First-principles data

| crystal | space group | theory | result |
|---|---|---|---|
| CsAu3Ga2 | Pnma | DFT-r2SCAN | average partial charge on cesium by Bader partitioning 0.74 e; average partial charge on gold by Bader partitioning -0.63 e; average partial charge on gallium by Bader partitioning 0.57 e |
| Tl2BaRuF8 | P2/m | DFT-r2SCAN | average partial charge on thallium by Bader partitioning 0.89 e; average partial charge on barium by Bader partitioning 1.74 e; average partial charge on ruthenium by Bader partitioning 2.19 e; average partial charge on fluorine by Bader partitioning -0.71 e |
| rhombohedral Li₄Ce₃YSe₈ (lithium cerium yttrium selenide) | R3̄m, no. 166 | DFT-r2SCAN | average partial charge on lithium by Bader partitioning 0.91 e; average partial charge on cerium by Bader partitioning 1.79 e; average partial charge on yttrium by Bader partitioning 1.97 e; average partial charge on selenium by Bader partitioning -1.37 e |
| Ba3Zn2Sn3 | Cmcm | DFT-r2SCAN | average partial charge on barium by Bader partitioning 1.18 e; average partial charge on zinc by Bader partitioning -0.23 e; average partial charge on tin by Bader partitioning -1.03 e |
| rhombohedral Eu₆PoO₁₂ | R3̄, no. 148 | DFT-r2SCAN | average partial charge on europium by Bader partitioning 2.07 e; average partial charge on polonium by Bader partitioning 2.96 e; average partial charge on oxygen by Bader partitioning -1.28 e |
| monoclinic La₃Co₄Al₂ intermetallic | C2/m, no. 12 | DFT-r2SCAN | average partial charge on lanthanum by Bader partitioning 1.20 e; average partial charge on cobalt by Bader partitioning -1.25 e; average partial charge on aluminum by Bader partitioning 0.70 e |
| monoclinic CsAu₃Si (cesium gold silicide) | C2/m, no. 12 | DFT-r2SCAN | average partial charge on cesium by Bader partitioning 0.79 e; average partial charge on gold by Bader partitioning -0.56 e; average partial charge on silicon by Bader partitioning 0.90 e |
| Ce2CdN2Te2 | P42/nmc | DFT-r2SCAN | average partial charge on cerium by Bader partitioning 1.98 e; average partial charge on cadmium by Bader partitioning 0.60 e; average partial charge on nitrogen by Bader partitioning -1.44 e; average partial charge on tellurium by Bader partitioning -0.85 e |
| trigonal YScCu₂Ga₂ intermetallic | P3̄m1, no. 164 | DFT-r2SCAN | average partial charge on yttrium by Bader partitioning 1.72 e; average partial charge on scandium by Bader partitioning 1.54 e; average partial charge on copper by Bader partitioning -0.85 e; average partial charge on gallium by Bader partitioning -0.78 e |
| tetragonal Y₂ZrInN (yttrium zirconium indium nitride) | P4/mmm, no. 123 | DFT-r2SCAN | average partial charge on yttrium by Bader partitioning 1.50 e; average partial charge on zirconium by Bader partitioning 1.04 e; average partial charge on indium by Bader partitioning -1.98 e; average partial charge on nitrogen by Bader partitioning -2.07 e |
| Sr2Au3Ge | Pmm2 | DFT-r2SCAN | average partial charge on strontium by Bader partitioning 1.45 e; average partial charge on gold by Bader partitioning -0.86 e; average partial charge on germanium by Bader partitioning -0.32 e |
| orthorhombic Pd₈In₂Sn intermetallic | Immm, no. 71 | DFT-r2SCAN | average partial charge on palladium by Bader partitioning -0.30 e; average partial charge on indium by Bader partitioning 0.77 e; average partial charge on tin by Bader partitioning 0.87 e |
| CaAuAl | P-62m | DFT-r2SCAN | average partial charge on calcium by Bader partitioning 1.38 e; average partial charge on gold by Bader partitioning -2.30 e; average partial charge on aluminum by Bader partitioning 0.92 e |
| orthorhombic nickel orthophosphate | Cmce, no. 64 | r2SCAN+U | average partial charge on nickel by Bader partitioning 1.41 e; average partial charge on phosphorus by Bader partitioning 3.86 e; average partial charge on oxygen by Bader partitioning -1.49 e |
| PtCu2Sn8 | C2/m | DFT-r2SCAN | average partial charge on platinum by Bader partitioning -1.12 e; average partial charge on copper by Bader partitioning -0.15 e; average partial charge on tin by Bader partitioning 0.18 e |
| Ca2CeH8 | Immm | DFT-r2SCAN | average partial charge on calcium by Bader partitioning 1.49 e; average partial charge on cerium by Bader partitioning 1.85 e; average partial charge on hydrogen by Bader partitioning -0.60 e |
| SbNSe | P21/c | r2SCAN+rVV10 | average partial charge on antimony by Bader partitioning 0.66 e; average partial charge on nitrogen by Bader partitioning -0.02 e; average partial charge on selenium by Bader partitioning -0.64 e |
| tetragonal Fe₂RhAu intermetallic | I4/mmm, no. 139 | DFT-r2SCAN | average partial charge on iron by Bader partitioning 0.64 e; average partial charge on rhodium by Bader partitioning -0.48 e; average partial charge on gold by Bader partitioning -0.80 e |
| tetragonal Sn₃PSe₂ | I4/mmm, no. 139 | r2SCAN+rVV10 | average partial charge on tin by Bader partitioning 0.90 e; average partial charge on phosphorus by Bader partitioning -0.95 e; average partial charge on selenium by Bader partitioning -0.88 e |
| orthorhombic Sr₂BiSnS₅ (strontium bismuth tin sulfide) | Cmc2₁, no. 36 | r2SCAN+rVV10 | average partial charge on strontium by Bader partitioning 1.57 e; average partial charge on bismuth by Bader partitioning 1.26 e; average partial charge on tin by Bader partitioning 1.28 e; average partial charge on sulfur by Bader partitioning -1.14 e |
| orthorhombic Sr₃LaIn₂ intermetallic | Pmc2₁, no. 26 | DFT-r2SCAN | average partial charge on strontium by Bader partitioning 1.19 e; average partial charge on lanthanum by Bader partitioning 1.00 e; average partial charge on indium by Bader partitioning -2.28 e |
| LaPt2CuZn | I-4m2 | DFT-r2SCAN | average partial charge on lanthanum by Bader partitioning 1.69 e; average partial charge on platinum by Bader partitioning -1.12 e; average partial charge on copper by Bader partitioning 0.13 e; average partial charge on zinc by Bader partitioning 0.42 e |
| monoclinic Ti₄W intermetallic | P2₁/m, no. 11 | DFT-r2SCAN | average partial charge on titanium by Bader partitioning 0.48 e; average partial charge on tungsten by Bader partitioning -1.90 e |
| orthorhombic sodium pentafluoroantimonate(III) | P2₁2₁2₁, no. 19 | DFT-r2SCAN | average partial charge on sodium by Bader partitioning 0.91 e; average partial charge on antimony by Bader partitioning 2.21 e; average partial charge on fluorine by Bader partitioning -0.80 e |
| rhombohedral Ag₃Al intermetallic | R3, no. 146 | DFT-r2SCAN | average partial charge on silver by Bader partitioning -0.35 e; average partial charge on aluminum by Bader partitioning 1.05 e |
| rhombohedral Sc₃Cu₈Zn intermetallic | R3m, no. 160 | DFT-r2SCAN | average partial charge on scandium by Bader partitioning 1.54 e; average partial charge on copper by Bader partitioning -0.56 e; average partial charge on zinc by Bader partitioning -0.11 e |
| Cs6Br2Cl3F | C2/m | r2SCAN+rVV10 | average partial charge on cesium by Bader partitioning 0.85 e; average partial charge on bromine by Bader partitioning -0.82 e; average partial charge on chlorine by Bader partitioning -0.85 e; average partial charge on fluorine by Bader partitioning -0.90 e |
| orthorhombic Au₆Bi₅ intermetallic | Cmmm, no. 65 | DFT-r2SCAN | average partial charge on gold by Bader partitioning -0.51 e; average partial charge on bismuth by Bader partitioning 0.61 e |
| Sr2MnSnCl8 | P2/m | r2SCAN+U+rVV10 | average partial charge on strontium by Bader partitioning 1.63 e; average partial charge on manganese by Bader partitioning 1.48 e; average partial charge on tin by Bader partitioning 1.38 e; average partial charge on chlorine by Bader partitioning -0.76 e |
| Y4CuO7 | C2/m | DFT-r2SCAN | average partial charge on yttrium by Bader partitioning 2.21 e; average partial charge on copper by Bader partitioning 1.00 e; average partial charge on oxygen by Bader partitioning -1.40 e |
| hexagonal Hf₃Co₂In₃ intermetallic | P6̄2m, no. 189 | DFT-r2SCAN | average partial charge on hafnium by Bader partitioning 1.37 e; average partial charge on cobalt by Bader partitioning -1.28 e; average partial charge on indium by Bader partitioning -0.51 e |
| cubic MnCoIrGa intermetallic | F4̄3m, no. 216 | DFT-r2SCAN | average partial charge on manganese by Bader partitioning 0.81 e; average partial charge on cobalt by Bader partitioning 0.04 e; average partial charge on iridium by Bader partitioning -1.37 e; average partial charge on gallium by Bader partitioning 0.52 e |